- CuAu-ordered Ga2SbAs in P-4m2, (001) surface, ending in half a plane of Ga over Sb, from the bulk band edges: r²SCAN+rVV10 electron affinity 4.1 eV
- TeO3 in C2/m, (001) surface, ending in 3 O over 2 Te, from the bulk band edges: r²SCAN+rVV10 electron affinity 6.7 eV